DFT results

ordered Cd0.5Zn0.5Te [Cm], Al_Zn center, Wyckoff site 2a, (x, y, z) = (0.75, 0, 0.25), atomic chemical potentials minimizing the defect formation energy by r2SCAN+rVV10 with HSE06 band edges → formation energy (EF = Eg/2) 0.02 eV
Sr6Pd5O15 [C2], Va_O center, 4c position, (x, y, z) = (0.14, 0.85, 0.85), μi fixed by equilibrium with the crystal's decomposition products by r2SCAN with HSE06 band edges → formation energy (EF = Eg/2) 0.54 eV
ordered CaMgGe0.5Si0.5 [P4mm], Va_Si center, growth conditions most conducive to defect formation by r2SCAN with HSE06 band edges (remark: further charges may be stable) → formation energy (EF = Eg/2) 1.43 eV
BaZn2(PO4)2 [P2_1/c], Va_Zn center, Wyck. 4e, frac. coords 0.43 0.07 0.71, defect's lowest-energy growth limit by r2SCAN with HSE06 band edges → formation energy (EF = Eg/2) 1.65 eV
GaPoBr [P21/c], Mg on Ga's site, in the growth that favours it most by r2SCAN+rVV10 with HSE06 band edges (remark: further charges may be stable) → formation energy (EF = Eg/2) 1.53 eV
Cu3AsS4 [I-42m], As_S center, growth conditions most conducive to defect formation by r2SCAN with HSE06 band edges (remark: further charges may be stable) → formation energy (EF = Eg/2) 1.71 eV
Nb2Se9 [P-1], Sb_Se center, Wyckoff position 2i (0.08, 0.84, 0.17), at the chemical potential limit that most favours the defect by r2SCAN+rVV10 with HSE06 band edges (remark: further charges may be stable) → formation energy (EF = Eg/2) 1.64 eV
Ba2Ge [Pnma], N_Ge center, growth conditions most conducive to defect formation by r2SCAN with HSE06 band edges (remark: further charges may be stable) → formation energy (EF = Eg/2) 1.18 eV